Computed values

compound; space group; functional; result
Cu2CdSiTe2S2; Fmm2; DFT-r2SCAN; "hole effective mass along a 0.25 mₑ; m*_h,b 3.0 mₑ; m_h* along c 5.6 mₑ"
RuSeS; Pmn21; DFT-r2SCAN; "m*_h,b 0.69 mₑ; m_h* along c 1.1 mₑ; hole effective mass along a 2.0 mₑ"
TlCuFeF6; C2; r²SCAN+U; hole mass along an axis tilted 2° from [10−1] 30 mₑ
KLaSe4; P4/nbm; r²SCAN+rVV10; "ab-plane hole mass 0.40 mₑ; m_h* along c 27 mₑ"
SnF3; C2/c; DFT-r2SCAN; "hole mass along an axis tilted 13° from [10−1] 2.7 mₑ; hole mass along an axis tilted 12° from [101] 7.2 mₑ; m*_h,b 8.6 mₑ"
C6H5NO7PbS; P-1; r²SCAN+rVV10; "effective mass of holes at 20° to the c-axis 0.79 mₑ; hole effective mass m_h* at 26° from [010] 6.2 mₑ; hole mass 16° off the bc-plane normal 7.9 mₑ"
K3Mg2PaS6; C2/m; DFT-r2SCAN; "hole effective mass along a 1.1 mₑ; m*_h,b 1.2 mₑ; hole effective mass m_h* normal to the (001) plane 15 mₑ"
Na2Ba6Mn2Ru2O17; P63/mmc; r²SCAN+U; ab-plane hole mass 8.2 mₑ
Cs5NbS4F2; Amm2; r²SCAN+rVV10; "m*_h,b 33 mₑ; m_h* along c 48 mₑ"
RbLuPo2; R-3m; r²SCAN+rVV10; "ab-plane hole mass 0.31 mₑ; m_h* along c 2.2 mₑ"
InTaO4; I41md; DFT-r2SCAN; "ab-plane hole mass 1.9 mₑ; m_h* along c 3.0 mₑ"
KTl2MnBr6; P-1; r²SCAN+U+rVV10; "hole mass 16° off the bc-plane normal 1.5 mₑ; hole mass along an axis tilted 16° from [10−1] 2.8 mₑ; hole mass along an axis tilted 14° from [1−11] 5.7 mₑ"
CaCuF4; I41/a; DFT-r2SCAN; ab-plane hole mass 41 mₑ
C12H11ClN4O; P-1; r²SCAN+rVV10; "hole mass along an axis tilted 2° from [110] 4.8 mₑ; hole mass along an axis tilted 9° from [1−10] 10 mₑ"
Li2TlInF6; R-3; DFT-r2SCAN; "ab-plane hole mass 4.0 mₑ; m_h* along c 7.0 mₑ"
K3Mg2AsO6; C2/m; DFT-r2SCAN; "hole mass along an axis tilted 6° from [101] 2.1 mₑ; m*_h,b 3.7 mₑ; hole mass along an axis tilted 3° from [10−1] 9.0 mₑ"
RbClF4; C2/c; DFT-r2SCAN; "m_h* along c 4.1 mₑ; m*_h,b 23 mₑ"
GdIBr; Pm; r²SCAN+rVV10; "m*_h,b 3.5 mₑ; hole mass along an axis tilted 3° from [101] 5.2 mₑ; effective mass of holes in the [10−1] direction 18 mₑ"
CsRb2Np3O12; R-3m; DFT-r2SCAN; "ab-plane hole mass 4.1 mₑ; m_h* along c 10 mₑ"
KIn2F7; Immm; DFT-r2SCAN; "hole effective mass along a 2.8 mₑ; m_h* along c 20 mₑ"
FeTiRuO6; P-31c; r²SCAN+U; "ab-plane hole mass 3.3 mₑ; m_h* along c 2.0 mₑ"
Gd3SbO7; Cmcm; DFT-r2SCAN; "hole effective mass along a 0.87 mₑ; m*_h,b 3.5 mₑ; m_h* along c 4.5 mₑ"
FrTaTeO6; P312; DFT-r2SCAN; "ab-plane hole mass 3.8 mₑ; m_h* along c 1.1 mₑ"
SrGeAs2; I-42d; r²SCAN+rVV10; "ab-plane hole mass 0.49 mₑ; m_h* along c 0.13 mₑ"